DFT results

yttrium-doped HfO2 in the polar Pca2_1 phase, Y on 12.5% of cation sites with compensating V_O on 3.12% of O sites, stress-free, one quasi-random Hf28Y4O62 cell; DFT-LDA (remark: not checked against measurements); theoretical band gap (counting any defect levels) 3.82 eV